Computed values

compound; symmetry; theory; volume [Å³/atom]
Ta6RhSb; P-4m2; DFT-PBEsol; 17